ordered Ta0.75Nb0.25Ru in I4/mmm by MACE-MPA-0 (machine-learned potential) => bulk modulus B0 217 GPa
Mo2CrRuN4 in P3m1 by SevenNet-0 (machine-learned potential) (remark: doubtful: the cell is unstable against strain in DFT) => bulk modulus B0 342 GPa
NbWPtAl3 intermetallic in R3m by MACE-MPA-0 (machine-learned potential) => bulk modulus B0 195 GPa
TaTi3V6Cu2 intermetallic in R3m by PET-OMAD-S (machine-learned potential) => bulk modulus B0 154 GPa
ordered Mg0.5Hg0.5Te in I-42d by PET-OMAD-S (machine-learned potential) => bulk modulus B0 37 GPa
Pd2AgZn intermetallic in P4/mmm by HSE06 => bulk modulus B0 129 GPa
indium tin bismuth antimonide (In4Sn4BiSb3) in P-43m by PET-OMat-S (machine-learned potential) => bulk modulus B0 33 GPa
CoFe10Mn2NiPt2 in Imm2 by PET-OMat-S (machine-learned potential) => bulk modulus B0 143 GPa
SrCa3Au2O4Cl2 in Pm by PBEsol => bulk modulus B0 61 GPa
Y3NiCu2Al3 intermetallic in P-62m by PBEsol => bulk modulus B0 92 GPa
Ti2RhS4 in C2/m by PBEsol => bulk modulus B0 115 GPa
Au4In4Sn3Bi intermetallic in Pm by PBEsol => bulk modulus B0 62 GPa